According to r2SCAN, orthorhombic CrN3Sr2 in #63 has a G of 46.0 GPa, an elastic modulus (E) of 119 GPa, a Poisson's ratio (μ) of 0.30, a mass per unit volume of 4.58 g/cm3, a bulk modulus under hydrostatic loading of 97.9 GPa and an elastic anisotropy index Aᵁ of 0.64.

At the r2SCAN level, orthorhombic O5Ta2 in #55 shows a G of 22.2 GPa, an elastic modulus (E) of 50.2 GPa, a Poisson's ratio (μ) of 0.13, a mass per unit volume of 6.06 g/cm3, a bulk modulus under hydrostatic loading of 21.3 GPa and an elastic anisotropy index Aᵁ of 10. In the lab, O5Ta2 (amorphous) shows a Young's modulus of 140 GPa (film). In the lab, O5Ta2 (phase not stated) shows a shear modulus of 58 GPa (effective C44 of textured sputtered film, surface acoustic waves) and a Poisson's ratio of 0.29 (film). In the lab, O5Ta2 (α (tetragonal)) shows a density of 8.37 g/cm³ (296 K).

According to r2SCAN+rVV10, triclinic C24H26N2O14Zn2 in #2 has a G of 9.2 GPa, an elastic modulus (E) of 24.7 GPa, a Poisson's ratio (μ) of 0.34, a mass per unit volume of 1.85 g/cm3, a bulk modulus under hydrostatic loading of 22.2 GPa and an elastic anisotropy index Aᵁ of 5.9.

According to r2SCAN, tetragonal B2CoFe2 in #127 has a G of 157 GPa, an elastic modulus (E) of 387 GPa, a Poisson's ratio (μ) of 0.23, a mass per unit volume of 7.36 g/cm3, a bulk modulus under hydrostatic loading of 242 GPa and an elastic anisotropy index Aᵁ of 0.35.

At the r2SCAN level, tetragonal Ru2ScTi in #123 shows a G of 86.4 GPa, an elastic modulus (E) of 225 GPa, a Poisson's ratio (μ) of 0.30, a mass per unit volume of 8.00 g/cm3, a bulk modulus under hydrostatic loading of 187 GPa and an elastic anisotropy index Aᵁ of 0.46.

According to r2SCAN, monoclinic CaO8SnV2 in #12 has a G of 38.9 GPa, an elastic modulus (E) of 97.9 GPa, a Poisson's ratio (μ) of 0.26, a mass per unit volume of 3.81 g/cm3, a bulk modulus under hydrostatic loading of 58.7 GPa and an elastic anisotropy index Aᵁ of 0.93.

According to r2SCAN, orthorhombic Al2SnTi3 in #65 has a G of 76.9 GPa, an elastic modulus (E) of 188 GPa, a Poisson's ratio (μ) of 0.22, a mass per unit volume of 5.14 g/cm3, a bulk modulus under hydrostatic loading of 114 GPa and an elastic anisotropy index Aᵁ of 0.58.

At the r2SCAN level, orthorhombic RhZn5Zr6 in #71 shows a G of 40.2 GPa, an elastic modulus (E) of 109 GPa, a Poisson's ratio (μ) of 0.35, a mass per unit volume of 7.41 g/cm3, a bulk modulus under hydrostatic loading of 122 GPa and an elastic anisotropy index Aᵁ of 0.98.

At the r2SCAN level, orthorhombic Al2B2Mn3 in #65 shows a G of 98.2 GPa, an elastic modulus (E) of 231 GPa, a Poisson's ratio (μ) of 0.18, a mass per unit volume of 5.22 g/cm3, a bulk modulus under hydrostatic loading of 114 GPa and an elastic anisotropy index Aᵁ of 1.3.

According to r2SCAN+rVV10, rhombohedral Ca2Si2SrZn2 in #166 has a G of 28.5 GPa, an elastic modulus (E) of 69.5 GPa, a Poisson's ratio (μ) of 0.22, a mass per unit volume of 3.23 g/cm3, a bulk modulus under hydrostatic loading of 38.7 GPa and an elastic anisotropy index Aᵁ of 2.3.

At the r2SCAN+rVV10 level, orthorhombic BaPtSr2 in #63 shows a G of 10.1 GPa, an elastic modulus (E) of 25.8 GPa, a Poisson's ratio (μ) of 0.28, a mass per unit volume of 5.34 g/cm3, a bulk modulus under hydrostatic loading of 18.8 GPa and an elastic anisotropy index Aᵁ of 0.44.

At the r2SCAN level, orthorhombic As2MoTi in #26 shows a G of 86.0 GPa, an elastic modulus (E) of 215 GPa, a Poisson's ratio (μ) of 0.25, a mass per unit volume of 7.30 g/cm3, a bulk modulus under hydrostatic loading of 140 GPa and an elastic anisotropy index Aᵁ of 0.80.

At the r2SCAN level, tetragonal BiLa8Si5 in #82 shows a G of 29.0 GPa, an elastic modulus (E) of 73.4 GPa, a Poisson's ratio (μ) of 0.26, a mass per unit volume of 5.77 g/cm3, a bulk modulus under hydrostatic loading of 51.7 GPa and an elastic anisotropy index Aᵁ of 0.17.

According to r2SCAN, tetragonal CdS2Zn in #115 has a G of 24.2 GPa, an elastic modulus (E) of 65.0 GPa, a Poisson's ratio (μ) of 0.34, a mass per unit volume of 4.50 g/cm3, a bulk modulus under hydrostatic loading of 68.6 GPa and an elastic anisotropy index Aᵁ of 0.97.

At the r2SCAN level, monoclinic CuGe2Y in #11 shows a G of 47.0 GPa, an elastic modulus (E) of 121 GPa, a Poisson's ratio (μ) of 0.29, a mass per unit volume of 6.68 g/cm3, a bulk modulus under hydrostatic loading of 92.7 GPa and an elastic anisotropy index Aᵁ of 0.70.

At the r2SCAN level, VPt6Sn in P4/mmm shows a G of 77.3 GPa, an elastic modulus (E) of 209 GPa, a Poisson's ratio (μ) of 0.35, a mass per unit volume of 17.9 g/cm3, a bulk modulus under hydrostatic loading of 234 GPa and an elastic anisotropy index Aᵁ of 0.16.

According to r2SCAN, cubic IrSnV in #216 has a G of 57.3 GPa, an elastic modulus (E) of 155 GPa, a Poisson's ratio (μ) of 0.36, a mass per unit volume of 10.9 g/cm3, a bulk modulus under hydrostatic loading of 180 GPa and an elastic anisotropy index Aᵁ of 0.00.

At the r2SCAN level, LaZnGa in P63mc shows a G of 43.5 GPa, an elastic modulus (E) of 107 GPa, a Poisson's ratio (μ) of 0.23, a mass per unit volume of 6.55 g/cm3, a bulk modulus under hydrostatic loading of 63.9 GPa and an elastic anisotropy index Aᵁ of 0.55.

At the r2SCAN level, hexagonal Al2Mg3Y3Zn in #189 shows a G of 32.1 GPa, an elastic modulus (E) of 81.5 GPa, a Poisson's ratio (μ) of 0.27, a mass per unit volume of 3.64 g/cm3, a bulk modulus under hydrostatic loading of 59.0 GPa and an elastic anisotropy index Aᵁ of 3.2.

At the r2SCAN level, MgCo6As2P2 in Amm2 shows a G of 89.3 GPa, an elastic modulus (E) of 230 GPa, a Poisson's ratio (μ) of 0.29, a mass per unit volume of 7.45 g/cm3, a bulk modulus under hydrostatic loading of 178 GPa and an elastic anisotropy index Aᵁ of 0.09.

According to r2SCAN+rVV10, rhombohedral Cd2SeTe in #160 has a G of 13.9 GPa, an elastic modulus (E) of 37.9 GPa, a Poisson's ratio (μ) of 0.37, a mass per unit volume of 5.70 g/cm3, a bulk modulus under hydrostatic loading of 47.3 GPa and an elastic anisotropy index Aᵁ of 1.2.

According to r2SCAN+rVV10, rhombohedral B2Hg3O6 in #167 has a G of 19.7 GPa, an elastic modulus (E) of 52.4 GPa, a Poisson's ratio (μ) of 0.33, a mass per unit volume of 8.19 g/cm3, a bulk modulus under hydrostatic loading of 36.5 GPa and an elastic anisotropy index Aᵁ of 4.4.

At the r2SCAN+rVV10 level, monoclinic As2Se2Te in #12 shows a G of 18.2 GPa, an elastic modulus (E) of 44.5 GPa, a Poisson's ratio (μ) of 0.22, a mass per unit volume of 5.55 g/cm3, a bulk modulus under hydrostatic loading of 23.1 GPa and an elastic anisotropy index Aᵁ of 2.0.

At the r2SCAN+rVV10 level, monoclinic AsBaRbS4 in #11 shows a G of 10.6 GPa, an elastic modulus (E) of 26.6 GPa, a Poisson's ratio (μ) of 0.25, a mass per unit volume of 3.48 g/cm3, a bulk modulus under hydrostatic loading of 16.7 GPa and an elastic anisotropy index Aᵁ of 1.4.